Simulation summary

Within vdW-DF2, YLuSi2O7 (space group C2) (+1.6% biaxial strain in the (001) plane, other dimensions held) (remark: doubtful) is found to have a harmonic mean of the directional hole effective masses of 2.622 mₑ. Within PBE+D3(BJ), rock-salt RbBr (+1% equibiaxial strain in (001)) is found to have a harmonic mean of the directional hole effective masses of 1.443 mₑ, a strain energy per atom of 0.999 meV/atom and a direction-averaged in-plane stress σip (positive for tension) of 0.356 GPa.